Calculated properties

Calculations on As_Te (6-fold site) in BaYCuTe₃ (barium yttrium copper telluride) (No. 63) (on 1 of 18 sublattice sites) with r2SCAN (remark: doubtful) yield a ΔE_sub of 1.4 eV.
With LDA, we obtain for a vanadium substitutional on Pt in pyrite platinum pernitride (on 1 of 8 sublattice sites) (remark: doubtful: the moment doesn't fit the electron count, so bands are partly filled on this k-mesh) a calculated ε(lowest unoccupied) − ε(highest occupied) of 0.000 eV.
Calculations on neutral V_Pt (site 2 of 2) in Ti₃Pt₂NiSi₃ (titanium platinum nickel silicide) (No. 156) (36-atom supercell, elemental reference states) with optB88-vdW (remark: doubtful: it includes the strain energy of another functional's geometry) yield an E_f of 2.6 eV.
Calculations on GaAl₂PSb₂(100) (No. 44) (4.2 Å thick layer) with PET-OMAD-S+D3(BJ) (machine-learned potential) yield a surface energy σ of 0.8 J m⁻².